When a free-standing 2D crystal of rhombohedral MnS₂ (R-3m) (4-layer) is calculated with rVV10, the density of states within about 0.2 eV of the Fermi level is 0.277 states/eV per atom, the spin polarisation near the Fermi level is -23.28 %, the largest spin moment on one atom is 2.856 μB, the magnetocrystalline anisotropy (positive for an easy axis) is -0.007 meV/atom, the magnetocrystalline anisotropy per area of the film (positive for an easy axis) is -0.141 mJ/m² and the orbital moment of the most magnetic element is 0.001 μB.